At the DFT-r2SCAN level, Pd2PtCu [Cmmm, no. 65] shows a projected density of states (PDOS) of platinum d orbitals at E_F of 1.2 per eV per Pt atom.